DFT results

compound  space group  case  method  result
zinc-blende ZnS  -  temperature: 600, bands: hse06, carriers: electrons, doping: 19  AMSET without the carriers' screening of phonons (r²SCAN's bands fitted to HSE06's, with spin-orbit coupling)  mobility of electrons at 600 K by AMSET 83 cm²/(V s); mobility of electrons at 600 K by AMSET along the second-best axis 83 cm²/(V s); share of polar phonons in the pure crystal's scattering of electrons at 600 K 96 %; rate at which polar phonons scatter electrons in the pure crystal at 600 K 91.3 per ps; mobility with 10¹⁹ electrons per cm³ at 600 K by AMSET 60 cm²/(V s); conductivity with 10¹⁹ electrons per cm³ at 600 K by AMSET 96 S/cm
Ba2YAg5S6  #12  -  DFT-r2SCAN  bulk modulus 58 GPa